Formula & System & Method & Remark & ΔE$_{elec}$ of reaction [eV] & Gibbs reaction energy at 200 °C, all gases at 1 bar each [eV] & Gibbs reaction energy at 300 °C, all gases at 1 bar each [eV] & Gibbs reaction energy at 400 °C, all gases at 1 bar each [eV] \\
\hline
reaction MoO2(acac)2(g) + 1/2 N2O(g) → Mo(s) + 7/2 CH3CHO(g) + 3 CO(g) + 1/2 N2(g) & acac: acetylacetonate & RPBE//rev-vdW-DF2 & this method missed its lab check, putting depositions too far uphill & 3.98 & -0.89 & -1.80 & -2.70 \\